Computed values

1. cesium copper carbide (CsCuC2) (P4_2/mmc), ε_[110] = -0.75%, uniaxial: r2SCAN mean transverse strain ε_trans 0.367 %
2. W2O2IBr3 (P1): HSE06 DOS within ~0.2 eV of EF 0.219 states/eV per atom
3. La3FeBi intermetallic (R3m): HSE12s+SOC calculated Eg 0.00 eV
4. molybdenum selenide (MoSe2) (Pnnm): r2SCAN ρ 7.248 g/cm³, average nearest-neighbour interatomic distance 2.510 Å, cell parameter a 5.551 Å, b lattice parameter 6.327 Å, cell length c 3.312 Å, mean bond length between the Mo site and its 6 nearest neighbours 2.523 Å [measured: MoSe2 (P63/mmc): density 6.9 g/cm³]
5. ordered PtS1.5Te0.5 (P3m1), biaxially strained by -1.5% in the (0001) plane: HSE06+D3(BJ) (remark: doubtful: it relaxed to a cell whose proportions differ from the given one's by over 8%) DOS within ~0.2 eV of EF 0.058 states/eV per atom, E_strain 5.592 meV per atom, mean in-plane stress σ∥ (positive = tensile) -3.221 GPa
6. AlAgC4N4 (P-43m): WC heat of formation 0.36 eV/atom
7. Mg2SiO4 (P-3m1), biaxially strained by +1% in the (0001) plane: HSE06 calculated minimum direct band gap 6.578 eV [measured: unstrained Mg2SiO4 (forsterite, olivine, Pnma): band gap 8.8 eV (approximate)]
8. Sr2PdAg (P4/mmm): PET-OMAD-S (machine-learned potential) softest optical mode frequency at q = 0 (negative if unstable) 65.33 cm^-1